1. gaseous AlH2I, name: dihydridoiodoaluminium: ωB97X-D3(BJ) harmonic frequency ω_1 (of 6 modes, lowest first) 374 1/cm, harmonic frequency ω_2 (of 6 modes, lowest first) 478 1/cm, harmonic frequency ω_3 (of 6 modes, lowest first) 591 1/cm, harmonic frequency ω_4 (of 6 modes, lowest first) 781 1/cm, harmonic frequency ω_5 (of 6 modes, lowest first) 1980 1/cm, harmonic frequency ω_6 (of 6 modes, lowest first) 1994 1/cm
2. bare buckled-dimer Si(100)-p(2×2) surface, band of the symmetric Si-C stretch of CH3 bonded to Si (one mode per cell) at the reacting site after the step SiMe3(NMe2) → SiMe3* + NMe2*, 1.2 nm² cell: rev-vdW-DF2 (remark: the product may have lower forms) band position (harmonic approximation) 603 1/cm
3. α-cristobalite SiO2(101) with a single-silanol density of 4.9 nm⁻², band of the O-H stretch of weakly hydrogen-bonded OH bonded to Si (one mode per cell) at the reacting site after the step O-H* + HfCp(NMe2)3 → O-Hf(C5H5)(NMe2)2* + HNMe2, 1.6 nm² cell: r2SCAN+rVV10 (remark: such values missed their lab check in r2SCAN+rVV10; the product may have lower forms) band position (harmonic approximation) 3718 1/cm, harmonic vibrational frequency upon H-to-D isotopic substitution 2708 1/cm
4. β-Si3N4(0001) with 6.0 NH2 and 6.0 NH per nm², band of the C-C stretch of CH bonded to two C and Hf (mixed with the bend of CH bonded to two C and Hf; the highest in wavenumber of 3 such; one mode per cell) at the reacting site after the step N-H* + Hf(MeCp)2Me(OMe) → N-Hf(MeCp)2(OMe)* + CH4, 1.5 nm² cell: rev-vdW-DF2 (remark: such values missed their lab check in r2SCAN+rVV10; the product may have lower forms) band position (harmonic approximation) 1489 1/cm
5. gaseous ZnFI⁺, doublet, cation of: fluoroiodozinc: ωB97X-D3(BJ) harmonic frequency ω_1 (of 4 modes, lowest first) 86 1/cm, harmonic frequency ω_2 (of 4 modes, lowest first) 92 1/cm, harmonic frequency ω_3 (of 4 modes, lowest first) 205 1/cm, harmonic frequency ω_4 (of 4 modes, lowest first) 733 1/cm
6. gaseous Ti(O)H, name: hydridooxotitanium: ωB97X-D3(BJ) harmonic frequency ω_1 (of 3 modes, lowest first) 399 1/cm, harmonic frequency ω_2 (of 3 modes, lowest first) 1078 1/cm, harmonic frequency ω_3 (of 3 modes, lowest first) 1563 1/cm
7. bare AlN(10-10), band of the antisymmetric deformation of CH3 bonded to Al and Si (mixed with the antisymmetric deformation of CH3 bonded to Si; 2 modes per cell) at the reacting site after the step SiMe3(NMe2) → SiMe3* + NMe2*, 0.9 nm² cell: rev-vdW-DF2 (remark: the product may have lower forms) intensity-weighted centroid of the harmonic frequencies 1418 1/cm
8. GaAs, H interstitial (H_i), charge -1, C3v symmetry, local vibrational mode: the highest of 2, mainly a stretch of Ga-H: DFT (r2SCAN) harmonic wavenumber ν̃ 1512 1/cm, harmonic vibrational frequency (64-site supercell, single k-point) 1493 1/cm, harmonic wavenumber with deuterium substituted for the hydrogen atom of the defect 1075 1/cm
9. 4H-SiC, Si-site P next to a C interstitial (P_Si–C_i), 4H polytype, charge 0, Cs symmetry, local vibrational mode: the highest of 4, mainly a stretch of C-C: DFT (r2SCAN) harmonic wavenumber ν̃ 1469 1/cm, harmonic vibrational wavenumber after ¹²C → ¹³C isotopic substitution of the defect's C 1435 1/cm, harmonic vibrational frequency with carbon-13 substituted for carbon-12 at a neighboring site 1.40 Å from the defect's carbon atom 1449 1/cm
10. beta-Ga2O3 (space group C2/m), In on Ga's site next to interstitial H, charge +1, at a 6-fold site of Ga, C1 symmetry, local vibrational mode: the highest of 3, mainly a stretch of O-H: PBEsol at r2SCAN's lattice (remark: rough, as the stretch pulls hard on its neighbours) harmonic vibrational frequency (80-site supercell, single k-point) 2676 1/cm
11. gaseous BBr2I⁻, doublet, anion of: dibromoiodoborane: ωB97X-D3(BJ) harmonic frequency ω_1 (of 6 modes, lowest first) 111 1/cm, harmonic frequency ω_2 (of 6 modes, lowest first) 118 1/cm, harmonic frequency ω_3 (of 6 modes, lowest first) 183 1/cm, harmonic frequency ω_4 (of 6 modes, lowest first) 382 1/cm, harmonic frequency ω_5 (of 6 modes, lowest first) 600 1/cm, harmonic frequency ω_6 (of 6 modes, lowest first) 642 1/cm
12. Si0.5Ge0.5(100)-(2×1), with one H on each dimer atom, band of the bend of GeH bonded to Ge and two Si (2 modes per cell) at the reacting site after the step Si-H* + MoO2Cl2 → Si-MoO2Cl* + HCl, 1.2 nm² cell: rev-vdW-DF2 (remark: one random arrangement of the alloy; the product may have lower forms) intensity-weighted centroid of the harmonic frequencies 534 1/cm
13. corundum (Al2O3), Al-site C next to an O interstitial (C_Al–O_i), charge +1, C1 symmetry, local vibrational mode: the highest of 4, mainly a stretch of O-C: PBEsol at r2SCAN's lattice (remark: its lab check passed, but had no case like this) harmonic wavenumber ν̃ 1107 1/cm
14. wurtzite GaN (space group P63mc), Al on Ga's site next to interstitial H, charge +1, Cs symmetry, local vibrational mode: the 4th highest of 6, mostly of atoms other than the defect's H and Al, in a phonon gap: DFT (r2SCAN) (remark: its lab check passed, but had no case like this) harmonic wavenumber ν̃ 506 1/cm
15. gaseous MoClI⁺, quartet, cation of: chloroiodomolybdenum: ωB97X-D3(BJ) harmonic frequency ω_1 (of 3 modes, lowest first) 66 1/cm, harmonic frequency ω_2 (of 3 modes, lowest first) 292 1/cm, harmonic frequency ω_3 (of 3 modes, lowest first) 484 1/cm
16. c-In2O3, O-site N next to an In vacancy defect (N_O–v_In), charge +4, C1 symmetry, local vibrational mode: the highest of 6 found about its light atoms: DFT (r2SCAN) (remark: its lab check passed, but had no case like this; further local modes may be missing) harmonic wavenumber ν̃ 1491 1/cm, ν̃_harm (¹⁴N → ¹⁵N at the defect's N) 1456 1/cm
17. gaseous BFI⁻, singlet, anion of: fluoroiodoboron: ωB97X-D3(BJ) harmonic frequency ω_1 (of 3 modes, lowest first) 116 1/cm, harmonic frequency ω_2 (of 3 modes, lowest first) 266 1/cm, harmonic frequency ω_3 (of 3 modes, lowest first) 1271 1/cm
18. monoclinic HfO2, O-site C next to Hf-site Sr (C_O–Sr_Hf), charge +4, at a 3-fold site of O, C1 symmetry, local vibrational mode: the 4th highest of 4: DFT (r2SCAN) (remark: its lab check passed, but had no case like this; may lie within the host's longitudinal optical band) harmonic wavenumber ν̃ 850 1/cm, harmonic vibrational wavenumber after ¹²C → ¹³C isotopic substitution of the defect's C 829 1/cm
19. anatase TiO2 (space group I4_1/amd, #141), O-site N next to the H interstitial (N_O–H_i), charge 0, Cs symmetry, local vibrational mode: the 2nd highest of 2, a bend or wag of H across its bond to N: HSE06 at r2SCAN's lattice (remark: may lie within the host's longitudinal optical band) harmonic wavenumber ν̃ 943 1/cm
20. InGaZnO4 (space group P2/m), Mg on Zn's site next to Si on Ga's site, Ga and Zn ordered in rows, charge +1, C1 symmetry, local vibrational mode: the highest of 4, mainly a stretch of O-Si: PBEsol at r2SCAN's lattice (remark: its lab check passed, but had no case like this) harmonic wavenumber ν̃ 879 1/cm
21. wurtzite ZnO (space group P63mc), Mg on Zn's site next to interstitial H, charge +1, Cs symmetry, local vibrational mode: the highest of 7 found about its light atoms, mainly a stretch of O-H: RPBE at r2SCAN's lattice harmonic wavenumber ν̃ 3616 1/cm
22. bixbyite Y2O3, H interstitial (H_i), charge +1, C1 symmetry, local vibrational mode: the 3rd highest of 3, a bend or wag of H across its bond to O: HSE06 at r2SCAN's lattice harmonic wavenumber ν̃ 868 1/cm
23. gaseous TaI3, name: tantalum triiodide: ωB97X-D3(BJ) (remark: a ground state's spin is unsure) harmonic frequency ω_1 (of 6 modes, lowest first) 18 1/cm, harmonic frequency ω_2 (of 6 modes, lowest first) 38 1/cm, harmonic frequency ω_3 (of 6 modes, lowest first) 46 1/cm, harmonic frequency ω_4 (of 6 modes, lowest first) 181 1/cm, harmonic frequency ω_5 (of 6 modes, lowest first) 217 1/cm, harmonic frequency ω_6 (of 6 modes, lowest first) 254 1/cm
24. gaseous OsBr3⁺, triplet, cation of: osmium tribromide: ωB97X-D3(BJ) harmonic frequency ω_1 (of 6 modes, lowest first) 53 1/cm, harmonic frequency ω_2 (of 6 modes, lowest first) 79 1/cm, harmonic frequency ω_3 (of 6 modes, lowest first) 80 1/cm, harmonic frequency ω_4 (of 6 modes, lowest first) 299 1/cm, harmonic frequency ω_5 (of 6 modes, lowest first) 362 1/cm, harmonic frequency ω_6 (of 6 modes, lowest first) 362 1/cm
25. germanium (100)-(2×1) surface with one OH group and one hydrogen atom per dimer and the groups lined up on one side of the row, band of the antisymmetric C-H stretch of CH3 bonded to Si (6 modes per cell) at the reacting site after the step O-H* + SiMe3(NMe2) → O-SiMe3* + HNMe2, 1.3 nm² cell: DFT-PBEsol (remark: the product may have lower forms) intensity-weighted centroid of the harmonic frequencies 3032 1/cm
26. gaseous RhF2⁻, triplet, anion of: rhodium difluoride: ωB97X-D3(BJ) harmonic frequency ω_1 (of 4 modes, lowest first) 133 1/cm, harmonic frequency ω_2 (of 4 modes, lowest first) 135 1/cm, harmonic frequency ω_3 (of 4 modes, lowest first) 430 1/cm, harmonic frequency ω_4 (of 4 modes, lowest first) 543 1/cm
27. HfSiO4 (space group I4_1/amd, #141), O-site F (F_O), charge +1, Cs symmetry, local vibrational mode: the only one, mainly a stretch of Si-F, in a phonon gap: RPBE at r2SCAN's lattice (remark: its lab check passed, but had no case like this; may lie within the host's longitudinal optical band) harmonic wavenumber ν̃ 691 1/cm